ZrTiO4 (C2/m) was studied in GGA-PBEsol, where its atomic volume equals 13 Å3/atom.
Within PBE+D3(BJ), VSSe (P6$_{3}$mc) is found to have an atomic volume of 18 Å3/atom.